| formula | symmetry | functional | E_f [eV per atom] |
|---|---|---|---|
| NaSi2N3 | P3_1, no. 144 | HSEsol | -1.18 |
| Zr3MgN | Pm-3m, no. 221 | r²SCAN | -0.80 |
| GaBiGe6O16 | Pmmn, no. 59 | r²SCAN | -1.68 |
| Al2ZnNi | Pnma, no. 62 | r²SCAN | -0.33 |
| ZrSc3O | P4/mmm, no. 123 | r²SCAN | -1.18 |
| GaSc3O | Pm-3m, no. 221 | r²SCAN | -1.64 |
| ScTc2SiC | Cmcm | r²SCAN | -0.54 |
| Hf3PdO8 | P2, no. 3 | r²SCAN | -2.89 |
| Cr5ZnS6 | P-31m, no. 162 | r²SCAN | -0.82 |
| Al2Hg4GeTe5Br8 | I-4, no. 82 | r²SCAN+rVV10 | -0.59 |
| Hf2InBiO8 | P2, no. 3 | r²SCAN | -2.52 |
| Mg2Ir2Si | Immm | GGA-PBEsol | -0.55 |
| NH4NaLi2Lu2Be2ScF17 | R3, no. 146 | r²SCAN | -3.21 |
| Ni3CoFe2Mn3 | P4mm, no. 99 | r²SCAN | -0.23 |
| Ti6AgIn | Amm2 | r²SCAN | -0.03 |
| MoHfB2 | Amm2, no. 38 | r²SCAN | -0.77 |